| Crystal | Symmetry | Theory | Remark | CrTiHfN3–CrNbHfN3 mixing energy (Imm2 endmembers as reference) [meV atom⁻¹] |
|---|---|---|---|---|
| Cr2TiNbHf2N6 | C2 | r2SCAN meta-GGA | doubtful: the cell and its end members may not have kept one structure | -1.338 |